Calculated properties

Within r2SCAN meta-GGA, ZnGeAsSb [#9] is found to have a calculated smallest direct gap of 0.302 eV.
Within HSEsol, Ti4Ni4In2BiSb [I-4] (-0.5% biaxial strain in the (001) plane) is found to have a calculated smallest direct gap of 0.575 eV, an energy relative to the unstrained cell of 0.716 meV/atom and a mean in-plane stress, positive in tension of -1.387 GPa.